At the r2SCAN+rVV10 level, Ba1 Cu1 Sb3 (Cmcm, #63) shows a formation energy per atom of -0.5 eV atom⁻¹. At the DFT (r2SCAN) level, Nb2 Pd1 Rh9 (P4/mmm, #123) shows a formation energy per atom of -0.4 eV atom⁻¹.